Simulation summary

Formula & System & Theory & Remark & Result \\
\hline
clean ruthenium (0001) surface & reaction Ru(tmm)(CO)3 → C7H5O3Ru* + H* (by C-H scission; Ru(tmm)(CO)3 = tricarbonyl(trimethylenemethane)ruthenium) at a full inhibitor layer of CF3COOH (bound by CF3COOH → C2O2F3* + ½ H2; 6.3 per nm²), 1.57 nm² of surface per supercell & optB88-vdW//r2SCAN+rVV10 & not checked against measurements; a surface atom is drawn up, over an unknown barrier; from a constrained structure, not a true saddle; the inhibitors move aside, over an unknown barrier & apparent activation energy relative to the separated reactants 6.48 eV; activation energy E$_{a}$ referenced to the adsorbed state 6.92 eV; ΔE$_{TS}$ = E$_{TS}$(with inhibitor) − E$_{TS}$(without inhibitor), best site on each surface 9.20 eV \\
Sc(MeCp)3 adsorbed on Al/Sc-terminated Al3Sc(111) & - & rev-vdW-DF2 & this method missed its lab check on binding energies & harmonic Gibbs free energy of adsorption at 10 Pa and 200 °C -0.13 eV; harmonic Gibbs free energy of adsorption at 10 Pa and 300 °C 0.18 eV; harmonic Gibbs free energy of adsorption at 10 Pa and 400 °C 0.48 eV \\